Simulation summary

Formula, Case, Functional, Remark, Transition level above valence band of amorphous InGaZnO4 (0/-1) [eV]
N on O's site near the interface of amorphous SiO2 on amorphous InGaZnO4, 1.1 Å into the amorphous InGaZnO4 from interface 2, r2SCAN, one site in one model; a metastable level in HSE06; the glass itself may hold the carrier; the same calculation in HSE06 missed its lab check, 0.49